DFT results

Compound & Case & Functional & Remark & Result \\
\hline
hydroxylated m-ZrO₂(1̄11) surface (4.5 bridging OH/nm²) & reaction O-H* + Ru(EtCp)2 → O-Ru(EtCp)* + EtCpH (Ru(EtCp)2 = bis(ethylcyclopentadienyl)ruthenium) at a full inhibitor layer of trimethoxy(propyl)silane (bound by Si(nPr)(OMe)3 + H* → SiC5H13O2* + CH4O; 2.3 per nm²), less one molecule per cell,, surface cell area 1.33 nm², p = 10 Pa & transition-state theory on rev-vdW-DF2//r2SCAN+rVV10 & not checked against measurements; with estimated vibrations & Arrhenius activation energy of the reaction from the adsorbed state at 250 °C 2.97 eV; log k (base 10, k in s⁻¹) for the surface reaction from the adsorbed state at 250 °C -16.1; log10(k_rev/s⁻¹) at 250 °C 8.5; base-10 logarithm of the reactive sticking coefficient, 250 °C -25.7 \\
amorphous Si3N4 with 4.3 NH2 and 4.3 NH per nm² & reaction [C5HF6O2]* + Mo(CO)6 → [C5HF6O2]Mo(CO)5* + CO at a full inhibitor layer of hexafluoroacetylacetone (enol) (bound by Hhfac + NH2* → C5HO2F6* + NH3; 1.7 per nm²), 1.16 nm² cell, gas at 10 Pa & transition-state theory on HSE06-D3(BJ)//r2SCAN+rVV10 & not checked against measurements; its edge-sharing tetrahedra may be unusually reactive; one patch of a glass that a learned potential made; the slab has a lower form; with estimated vibrations & Arrhenius activation energy of the reaction from the adsorbed state at 250 °C 1.73 eV; log k (base 10, k in s⁻¹) for the surface reaction from the adsorbed state at 250 °C -4.4; log10(k_rev/s⁻¹) at 250 °C 7.3; base-10 logarithm of the reactive sticking coefficient, 250 °C -18.0 \\
a-Al₂O₃ slab with 7.2 surface OH per nm² & reaction O-H* + AlMe2(OiPr) → O-AlMe2* + iPrOH (AlMe2(OiPr) = isopropoxodimethylaluminium), surface cell area 1.11 nm², p = 10 Pa & transition-state theory on optB88-vdW//r2SCAN+rVV10 & r2SCAN+rVV10 missed its lab check on sticking probabilities; an unconfirmed saddle; includes a surface proton's move; one patch of a glass that a learned potential made; the slab has a lower form; with estimated vibrations & Arrhenius activation energy of the reaction from the adsorbed state at 250 °C 0.18 eV; log k (base 10, k in s⁻¹) for the surface reaction from the adsorbed state at 250 °C 12.0; log10(k_rev/s⁻¹) at 250 °C 12.6 \\
a-HfO₂ slab with 6.7 surface OH per nm² & reaction MoCl5 → MoCl4* + Cl* at a full inhibitor layer of bis(dimethylamino)dimethylsilane (bound by SiMe2(NMe2)2 + H* → SiC4H12N* + C2H7N; 1.7 per nm²), surface cell area 1.19 nm², p = 10 Pa & transition-state theory on rev-vdW-DF2//r2SCAN+rVV10 & not checked against measurements; a higher saddle may lie on the way; an unconfirmed saddle; one patch of a glass that a learned potential made; with estimated vibrations & Arrhenius activation energy of the reaction from the adsorbed state at 400 °C 0.45 eV; log k (base 10, k in s⁻¹) for the surface reaction from the adsorbed state at 400 °C 7.8; log10 of the gross forward rate per site in s⁻¹ at 400 °C, not corrected for the reverse reaction -1.4 \\
a-Ta₂O₅ slab with 4.7 surface OH per nm² & reaction O-H* + Ru(chd)(CO)3 → O-Ru(CO)3(chd·H)* (Ru(chd)(CO)3 = tricarbonyl(1,3-cyclohexadiene)ruthenium), surface cell area 1.27 nm², p = 10 Pa & transition-state theory on rev-vdW-DF2//r2SCAN+rVV10 & this method missed its lab check on sticking probabilities; one patch of a glass that a learned potential made; the slab has a lower form; with estimated vibrations & Arrhenius activation energy of the reaction from the adsorbed state at 250 °C 1.38 eV; log k (base 10, k in s⁻¹) for the surface reaction from the adsorbed state at 250 °C -1.8; log10 of the gross forward rate per site in s⁻¹ at 250 °C, not corrected for the reverse reaction -7.9 \\
a-SiO₂ slab with 4.1 surface OH per nm² & reaction [C2H3O2]* + Mo(PhEt)2 → [C2H3O2]Mo(PhEt)* + PhEt (Mo(PhEt)2 = bis(ethylbenzene)molybdenum) at a full inhibitor layer of acetic acid (bound by AcOH + OH* → C2H3O2* + H2O; 3.4 per nm²), surface cell area 1.45 nm², p = 10 Pa & transition-state theory on HSE06-D3(BJ)//r2SCAN+rVV10 & not checked against measurements; from a constrained structure, not a true saddle; one patch of a glass that a learned potential made; the slab has a lower form; with estimated vibrations & Arrhenius activation energy of the reaction from the adsorbed state at 250 °C 2.30 eV; log k (base 10, k in s⁻¹) for the surface reaction from the adsorbed state at 250 °C -9.4; log10(k_rev/s⁻¹) at 250 °C 4.9; base-10 logarithm of the reactive sticking coefficient, 250 °C -21.8 \\
clean W(110) & reaction Hf(OiPr)4 → C12H27HfO4* + H* (by C-H scission; Hf(OiPr)4 = tetraisopropoxohafnium) at a full inhibitor layer of acetic acid (bound by AcOH → C2H3O2* + ½ H2; 7.4 per nm²), less one molecule per cell,, surface cell area 1.48 nm², p = 10 Pa & transition-state theory on optB88-vdW//r2SCAN+rVV10 & not checked against measurements; with estimated vibrations & Arrhenius activation energy of the reaction from the adsorbed state at 250 °C 2.47 eV; log k (base 10, k in s⁻¹) for the surface reaction from the adsorbed state at 250 °C -14.2; log10(k_rev/s⁻¹) at 250 °C 10.8; base-10 logarithm of the reactive sticking coefficient, 250 °C -25.3 \\
clean TiN(100) & reaction [C2H5S]* + Ru(tmm)(CO)3 → [C2H5S]Ru(tmm)(CO)2* + CO (Ru(tmm)(CO)3 = tricarbonyl(trimethylenemethane)ruthenium) at a full inhibitor layer of ethanethiol (bound by EtSH → C2H5S* + ½ H2; 5.0 per nm²), surface cell area 1.78 nm², p = 10 Pa & transition-state theory on r2SCAN+rVV10 & not checked against measurements; an unconfirmed saddle; its electronic state is in doubt; other bonds change too; with estimated vibrations & Arrhenius activation energy of the reaction from the adsorbed state at 250 °C 2.04 eV; log10 of the first-order pre-exponential factor for reaction of the adsorbed species in s⁻¹ at 250 °C 11.3; log k (base 10, k in s⁻¹) for the surface reaction from the adsorbed state at 250 °C -8.4 \\
bare Cu(111) & reaction HfCp2Cl2 → Hf(C5H5)2Cl* + Cl* (HfCp2Cl2 = dichlorobis(cyclopentadienyl)hafnium) at a full inhibitor layer of butanethiol (bound by BuSH → C4H9S* + ½ H2; 6.1 per nm²), less one molecule per cell,, 1.48 nm² cell, gas at 10 Pa & transition-state theory on optB88-vdW//r2SCAN+rVV10 & not checked against measurements; a surface atom is drawn up, over an unknown barrier; an unconfirmed saddle; its electronic state is in doubt; the inhibitors move aside, over an unknown barrier; with estimated vibrations & Arrhenius activation energy of the reaction from the adsorbed state at 250 °C 2.24 eV; log k (base 10, k in s⁻¹) for the surface reaction from the adsorbed state at 250 °C -9.0; log10 of the gross forward rate per site in s⁻¹ at 250 °C, not corrected for the reverse reaction -15.6 \\
clean Ru(0001) & reaction TiCl4 → TiCl3* + Cl* at a full inhibitor layer of aniline (bound by aniline → C6H6N* + ½ H2; 1.9 per nm²), surface cell area 1.57 nm², p = 10 Pa & transition-state theory on optB88-vdW//r2SCAN+rVV10 & not checked against measurements; with estimated vibrations & Arrhenius activation energy of the reaction from the adsorbed state at 250 °C 0.10 eV; log k (base 10, k in s⁻¹) for the surface reaction from the adsorbed state at 250 °C 12.1; log10(k_rev/s⁻¹) at 250 °C 11.0; log10 of the gross forward rate per site in s⁻¹ at 250 °C, not corrected for the reverse reaction 4.2 \\
clean Mo(110) & reaction [CH2O]* + Mo(NtBu)2(NMe2)2 → NMe2* + [CH2O]Mo(NtBu)2(NMe2)* (Mo(NtBu)2(NMe2)2 = bis(tert-butylimido)bis(dimethylamido)molybdenum) at a full inhibitor layer of trimethoxy(propyl)silane (bound by Si(nPr)(OMe)3 → SiC5H13O2* + CH2O* + ½ H2; 2.0 per nm²), less one molecule per cell,, surface cell area 1.54 nm², p = 10 Pa & transition-state theory on r2SCAN+rVV10 & not checked against measurements; with estimated vibrations & Arrhenius activation energy of the reaction from the adsorbed state at 250 °C 0.77 eV; log10 of the first-order pre-exponential factor for reaction of the adsorbed species in s⁻¹ at 250 °C 9.5; log k (base 10, k in s⁻¹) for the surface reaction from the adsorbed state at 250 °C 2.1; log10(k_rev/s⁻¹) at 250 °C 4.3; log10 of the gross forward rate per site in s⁻¹ at 250 °C, not corrected for the reverse reaction -2.8 \\
clean Pt(111) & reaction Hf(NMe2)4 → C8H23HfN4* + H* (by C-H scission; Hf(NMe2)4 = tetrakis(dimethylamido)hafnium), surface cell area 1.07 nm², p = 10 Pa & transition-state theory on optB88-vdW//r2SCAN+rVV10 & r2SCAN+rVV10 missed its lab check on sticking probabilities; its electronic state is in doubt & Arrhenius activation energy of the reaction from the adsorbed state at 250 °C 0.63 eV; log k (base 10, k in s⁻¹) for the surface reaction from the adsorbed state at 250 °C 7.8; log10(k_rev/s⁻¹) at 250 °C 8.2; base-10 logarithm of the reactive sticking coefficient, 250 °C 0.0 \\
AlN(0001) with every outermost Al atom capped, 75% by NH₂ and 25% by NH₃ & reaction N-H* + Ru(EtCp)(NC4H4) → N-Ru(EtCp)* + pyrrole (Ru(EtCp)(NC4H4) = (ethylcyclopentadienyl)(pyrrolyl)ruthenium), surface cell area 1.00 nm², p = 10 Pa & transition-state theory on optB88-vdW//r2SCAN+rVV10 & r2SCAN+rVV10 missed its lab check on sticking probabilities; a higher saddle may lie on the way; other bonds change too; the polar slab has an unscreened field & Arrhenius activation energy of the reaction from the adsorbed state at 250 °C 2.05 eV; log k (base 10, k in s⁻¹) for the surface reaction from the adsorbed state at 250 °C -6.1; log10(k_rev/s⁻¹) at 250 °C 5.6; base-10 logarithm of the reactive sticking coefficient, 250 °C -15.7 \\
clean CoSi₂(111) surface with Si-Co-Si trilayer termination & reaction MoO2Cl2 → MoO2Cl* + Cl*, surface cell area 1.10 nm², p = 10 Pa & transition-state theory on r2SCAN+rVV10 & this method missed its lab check on sticking probabilities; a higher saddle may lie on the way; other bonds change too; the adsorbed molecule has a nearly broken bond & Arrhenius activation energy of the reaction from the adsorbed state at 250 °C 0.15 eV; log10 of the first-order pre-exponential factor for reaction of the adsorbed species in s⁻¹ at 250 °C 12.6; log k (base 10, k in s⁻¹) for the surface reaction from the adsorbed state at 250 °C 11.2; log10 of the gross forward rate per site in s⁻¹ at 250 °C, not corrected for the reverse reaction 4.2 \\
clean Co(0001) & reaction TiCl4 → TiCl3* + Cl*, surface cell area 0.84 nm², p = 10 Pa & transition-state theory on optB88-vdW//r2SCAN+rVV10 & r2SCAN+rVV10 missed its lab check on sticking probabilities & Arrhenius activation energy of the reaction from the adsorbed state at 250 °C 0.23 eV; log k (base 10, k in s⁻¹) for the surface reaction from the adsorbed state at 250 °C 10.7; log10(k_rev/s⁻¹) at 250 °C 10.0; log10 of the gross forward rate per site in s⁻¹ at 250 °C, not corrected for the reverse reaction 4.2 \\
native copper oxide modeled as Cu₂O(100) with 5.6 bridging OH nm⁻² & reaction O-H* + MoOCl4 → O-MoOCl3* + HCl, surface cell area 1.43 nm², p = 10 Pa & transition-state theory on rev-vdW-DF2//r2SCAN+rVV10 & this method missed its lab check on sticking probabilities; a spin crossing wasn't calculated; an electron probably moves on adsorption; with estimated vibrations & Arrhenius activation energy of the reaction from the adsorbed state at 250 °C 0.57 eV; log k (base 10, k in s⁻¹) for the surface reaction from the adsorbed state at 250 °C 7.0 \\
Si₀.₅Ge₀.₅(100)-p(2×2) (bare surface, buckled dimers) & reaction SiCl4 → SiCl3* + Cl*, surface cell area 1.22 nm², p = 10 Pa & transition-state theory on HSE06-D3(BJ)//r2SCAN+rVV10 & r2SCAN+rVV10 missed its lab check on sticking probabilities; a lower path may exist; one random arrangement of the alloy; the saddle covers only part of the step; with estimated vibrations & Arrhenius activation energy of the reaction from the adsorbed state at 250 °C 0.48 eV; log k (base 10, k in s⁻¹) for the surface reaction from the adsorbed state at 250 °C 8.1; log10(k_rev/s⁻¹) at 250 °C -6.4; base-10 logarithm of the reactive sticking coefficient, 250 °C -2.2 \\
amorphous InGaZnO4 with 6.9 OH per nm² & reaction OH* + aniline → NHPh* + H2O, 1.16 nm² cell, gas at 10 Pa & transition-state theory on rev-vdW-DF2//r2SCAN+rVV10 & this method missed its lab check on sticking probabilities; one patch of a glass that a learned potential made; the slab has a lower form & Arrhenius activation energy of the reaction from the adsorbed state at 250 °C 0.56 eV; log k (base 10, k in s⁻¹) for the surface reaction from the adsorbed state at 250 °C 8.0; log10(k_rev/s⁻¹) at 250 °C 12.0; base-10 logarithm of the reactive sticking coefficient, 250 °C -4.9 \\